Compound & Symmetry & Case & Functional & Remark & Result \\
\hline
orthorhombic Ti$_{4}$O$_{7}$Te & Pmm2, #25 & - & PBE & doubtful: the gap is so narrow that the bands may be crossed or inverted & calculated bandgap 0.11 eV \\
MnZnPI & Cm & +0.75% biaxial strain in the (010) plane & PET-OMat-S (machine-learned potential) & doubtful & E(ε) − E(0) 0.429 meV atom⁻¹; mean biaxial stress (tension positive) 0.336 GPa \\
hexagonal FeCa$_{3}$N$_{3}$ & P6$_{3}$/m, #176 & +1% isotropic strain within the (0001) plane & PBEsol & - & D(E) averaged from about 0.4 eV below to about 0.4 eV above E$_{F}$ 0.314 states/eV per atom; largest local spin magnetic moment μ$_{spin}$ 1.707 Bohr magnetons; E(ε) − E(0) 1.470 meV atom⁻¹; mean biaxial stress (tension positive) 1.607 GPa \\
Hf3SnS8 & P-3m1 & - & PBE+D3(BJ) & - & cell length a 3.615 Å; c-axis length 23.09 Å; volumetric mass density 5.786 g/cm3; average nearest-neighbor distance 2.546 Å; shortest center-to-vertex distance in the S coordination polyhedron 2.539 Å; longest S bond length in the first coordination shell 2.567 Å \\
orthorhombic TaSrNO$_{2}$ & Pmm2, #25 & - & PBEsol & - & enthalpy of formation -2.44 eV/atom \\
Cs4CdPb3Br12 & Im-3m & +2.4% biaxial strain in the (001) plane & PET-OMat-S+D3(BJ) (machine-learned potential) & - & E(ε) − E(0) 7.023 meV atom⁻¹; mean biaxial stress (tension positive) 1.117 GPa \\
trigonal Bi$_{2}$GaIn & P3m1, #156 & - & SevenNet-l3i5 (machine-learned potential) & - & enthalpy of formation 0.04 eV/atom \\
tetragonal Zn$_{2}$HfBa & P4/mmm, #123 & +1% uniaxial deformation along [110] & SevenNet-l3i5 (machine-learned potential) & doubtful: it relaxed to a cell whose proportions differ from the given one's by over 8% & E(ε) − E(0) 0.630 meV atom⁻¹; uniaxial stress (tension positive) 0.817 GPa \\